DFT results

formula; case; theory; remark; Nb 3d core-level binding energy shift relative to substitutional Nb on the Hf site in charge state +1 [eV]; Nb 3d BE shift due to initial-state effects, relative to the Nb-on-Hf defect at q = +1 [eV]; final-state relaxation contribution to the Nb 3d BE shift (reference: Nb on the Hf sublattice at charge +1) [eV]
monoclinic HfO₂; Nb_{Hf}–S_{O} complex, charge +1, on the O site with 3 Hf at 2.04 to 2.14 Å, atom: Nb with 6 O at 1.93 to 2.25 Å and 1 S at 2.32 Å, part of the defect; r2SCAN ΔSCF; such values missed their lab check, which had only other elements; -0.53; -0.33; -0.20